Computed values

## stack of orthorhombic Hf0.5Zr0.5O2 between W(001) electrodes
PBEsol results
remark: one small model of the interface
areal density of electrons transferred to the electrode (Bader): -1.98 per nm²

## stack of monoclinic HfO2(001) between Ti3AlC(001) electrodes
PBEsol results
remark: one small model of the interface
areal density of electrons transferred to the electrode (Bader): -2.82 per nm²

## MIM capacitor stack with an amorphous Al₂O₃ dielectric and Ru(0001) electrodes
r2SCAN results
remark: one small model of the interface
areal density of electrons transferred to the electrode (Bader): 0.13 per nm²

## stack of monoclinic HfO2(001) between TiN(111) electrodes
PBEsol results
remark: one small model of the interface
areal density of electrons transferred to the electrode (Bader): -4.89 per nm²

## MIM capacitor stack with an amorphous HfO₂ dielectric and W(110) electrodes
LAK results
remark: one small model of the interface
areal density of electrons transferred to the electrode (Bader): -1.74 per nm²

## W(110)/a-SiO₂/W(110) stack with 1.8 additional O atoms per nm²
LAK results
remark: one small model of the interface
areal density of electrons transferred to the electrode (Bader): -5.30 per nm²

## amorphous Al₂O₃ sandwiched between TiN(001) electrodes, with extra oxygen at an areal density of 5.2 atoms/nm²
HSE06 results
remark: one small model of the interface
areal density of electrons transferred to the electrode (Bader): -5.31 per nm²

## stack of monoclinic ZrO2(010) between TiN(001) electrodes
PBEsol results
remark: one small model of the interface
areal density of electrons transferred to the electrode (Bader): -0.88 per nm²

## a stack of amorphous SiO2 between TiN(001) electrodes with 1.7 more O per nm²
PBEsol results
remark: one small model of the interface
areal density of electrons transferred to the electrode (Bader): -2.10 per nm²

## MIM capacitor stack with an amorphous HfO₂ dielectric and Pt(111) electrodes
LAK results
remark: one small model of the interface; run without spin
areal density of electrons transferred to the electrode (Bader): 0.64 per nm²

## a stack of amorphous Al2O3 between TaN(001) electrodes
LAK results
remark: one small model of the interface
areal density of electrons transferred to the electrode (Bader): -0.49 per nm²

## a stack of amorphous Al2O3 between W(110) electrodes
r2SCAN results
remark: one small model of the interface
areal density of electrons transferred to the electrode (Bader): -1.10 per nm²

## Mo(110)/a-SiO₂/Mo(110) stack with 1.8 additional O atoms per nm²
PBEsol results
remark: one small model of the interface
areal density of electrons transferred to the electrode (Bader): -4.26 per nm²

## stack of orthorhombic Hf0.5Zr0.5O2 between TiN(111) electrodes
PBEsol results
remark: one small model of the interface
areal density of electrons transferred to the electrode (Bader): -5.66 per nm²